Compound  Space group  Case  Method  Result
Pd₃MnBa₂Sb₄  P-4m2  (112) slab, PdSb termination above Ba₂MnPdSb₂  r²SCAN+rVV10  local moment on the manganese atoms nearest the surface 4.05 μB
V₂GeC  P6₃/mmc  (0001) slab, Ge termination above V  r2SCAN  workfunction 5.46 eV
RhScO₃  P2₁/c  (010) slab, a half-occupied layer of O termination above Sc₂O₂, from the bulk band edges  r2SCAN  IP 5.27 eV
BaTe₃  P-42₁m  N-for-Te substitution, 4e site (0.2, 0.7, 0.5)  r²SCAN+rVV10 with HSE06 band edges  ε(1+/0) − E_v 0.21 eV; E_c − ε(1+/0) 1.28 eV; ε(0/1−) − E_v 0.66 eV; E_c − ε(0/1−) 0.84 eV
Cd₇MgTe₈  F-43m  (100) slab, a half-occupied layer of Cd termination above 4 Te, from the bulk band edges  HSE06  IP 5.62 eV
C₉H₈MnO₆  P2₁  (001) slab, 2 H (out of C₂H₃) termination above 2 C (out of C₂H), CH, C, H (out of C₂H), C₂H (out of C₂H₃) and CHO, from the bulk band edges  r²SCAN+rVV10  IP 4.13 eV
AgLa₃SiS₇  P6₃  Ce-for-La substitution, in the growth limit that most favours this defect  r²SCAN with HSE06 band edges  E_f(q = +1, E_F = E_VBM) -0.78 eV; E_f(q = 0, E_F = E_VBM) 0.02 eV; E_f(q = -1, E_F = E_VBM) 3.03 eV
InCdAgS₃  Cm  (010) slab, InCdAgS3 termination above InCdAgS3  r²SCAN+rVV10  direction-averaged surface stress (tensile positive) 0.4 N/m
MgSO4·H2O  C2/c  Sm on Mg's site, in the growth that favours it most  r²SCAN with HSE06 band edges  formation energy with the Fermi level at midgap 2.36 eV
beta-Zr₂N₂S  -  (10-12) slab, Zr termination above N  r2SCAN  unoccupied surface-state depth (E_c − E_ss) 0.94 eV; direction-averaged surface stress (tensile positive) 0.8 N/m
V₀.₂₅Fe₀.₇₅  Im-3m  random alloy  r2SCAN  volume per atom 12.0 Å3/atom
monoclinic ZrO₂  -  complex of an Al-for-Zr substitution and a N-for-O substitution  r2SCAN  ε(3+/2+) − E_v 0.93 eV